Compound, Functional, Second-order elastic constant C11 [GPa], Second-order elastic constant C12 [GPa], Second-order elastic constant C44 [GPa]
fcc Fe23B6, r2SCAN, 296, 138, 99.8